Computed values

a free-standing (001) film of 6 cation layers cut from polar orthorhombic (Pca21) ZrO2, polar axis c, 1×2 cell, with 2 × (OH⁻ added on the positive face and H⁺ added on the negative face), doped with 1 La for Zr and 1 F for O per 53 Å² cell, dopants in the outermost cation layer at the polarization's positive face by r²SCAN+rVV10 (remark: not checked against measurements) -> solution energy (taking up hexagonal La2O3 and HF and giving off monoclinic ZrO2 and H2O) -2.292 eV per La
a free-standing (101) film of 6 cation layers cut from anatase (I41/amd) TiO2, 2×1 cell, bare, doped with 2 La for Ti and 1 O vacancy per 39 Å² cell, dopants in the middle layers by PBEsol on r²SCAN+rVV10 geometries (remark: not checked against measurements) -> solution energy (taking up hexagonal La2O3 and giving off rutile TiO2) 0.538 eV per La, magnitude of the change on doping in the vacuum-level step 0.49 eV